Calculated properties

## C₈H₂₀Br₂CoN₄O₄ (P2₁/c, No. 14)
r²SCAN+rVV10 results
electrons per atom (filled shells, C 2p): 2.9
band centre from the valence band top (filled shells, C 2p): -5.23 eV
electrons per atom (filled shells, O 2p): 4.5
band centre from the valence band top (filled shells, O 2p): -4.90 eV
electrons per atom (filled shells, Br 4p): 5.6
band centre from the valence band top (filled shells, Br 4p): -1.57 eV

## LaPt4In (F-43m)
r2SCAN meta-GGA results
states at Fermi level with spin-orbit coupling: 0.41 per eV per atom

## Am₄FeOS₆ (P6₃mc, No. 186)
r2SCAN meta-GGA results
volume: 20.4 Å³/atom

## Y-In-Sn compound Y₆In₅Sn (Immm, No. 71)
r2SCAN meta-GGA results
unscreened plasma energy of free electrons: 3.80 eV
least unscreened plasma energy over polarisations: 3.59 eV
lowest plasmon: 12.62 eV
plasmonic quality −ε1/ε2 at 633 nm: 0.19
sunlight absorbed by an opaque piece: 38 %
daylight through a 10 nm film: 20 %

## barium gold germanide (Ba₂Au₃Ge) (Pmm2, No. 25)
r2SCAN meta-GGA results
plasma frequency: 3.22 eV
rms Fermi velocity: 4.82 ×10⁵ m/s
resistivity times mean free path: 24.5 ×10⁻¹⁶ Ω m²
lowest plasma frequency: 2.83 eV
highest plasma frequency: 3.87 eV
resistivity times mean free path along best axis: 19.4 ×10⁻¹⁶ Ω m²

## rubidium silver manganese bromide (Rb₃AgMn₂Br₈) (P3̄m1, No. 164)
r²SCAN+U+rVV10 results
electrons per atom (filled shells, Br 4p): 5.7
band centre from the valence band top (filled shells, Br 4p): -2.07 eV

## SrPtP (P-6m2)
r2SCAN meta-GGA results
colour CIELAB (L*): 80
colour CIELAB (a*): 0.00
colour CIELAB (b*): 11
colour CIELAB (C*): 11

## strontium indium gallium fluoride (SrInGaF₆) (P312, No. 149)
r2SCAN meta-GGA results
hole mass (in the ab plane): 1.9 m_e
hole mass (along c): 2.1 m_e